{"compound": "Cs4K2SbAs", "space_group": "P-6m2", "method": "r²SCAN+rVV10 shifted to the HSE06 gap", "RI at 589 nm (polarization ⊥ c)": 1.66, "refractive index n_c at 589 nm": 3.26}